Computed values

According to r2SCAN, Mn2IrRu2PtAl2 (space group P-4m2) has a formation energy of -0.67 eV per atom.